Calculated properties

Formula & System & Method & Remark & Result \\
\hline
P63mc GaN containing 1.2×10²¹ cm⁻³ of O_N substitutional defects (2.78% of N sites) & non-SOC calculation, ordered array of neutral impurities, host at its undoped r2SCAN lattice constants & TASK on r²SCAN geometries & the same calculation in HSE06 missed its lab check & optical bandgap increase with E$_{F}$ raised rigidly in the undoped host bands to give the same electron count 1.516 eV; optical effective mass for the same electron doping modeled by a rigid Fermi-level shift in the undoped host 0.445 mₑ; bare plasma energy for the same number of electrons in the rigid bands of the undoped host 1.95 eV \\
a-InGaZnO (In:Ga:Zn = 10:1:1) & O atom (bonded to 4 In; 2.65 Å from the defect) at an O vacancy holding two H (charge 0; as two H on metals; the missing O was bonded to 4 In; nearest metals In at 2.1 Å, In at 2.2 Å, In at 2.3 Å, In at 2.3 Å and In at 3.4 Å) & HSE06 on r²SCAN geometries & such values missed their lab check; a learned potential made the glass & ¹⁷O quadrupole coupling constant (C_Q) -1.60 MHz \\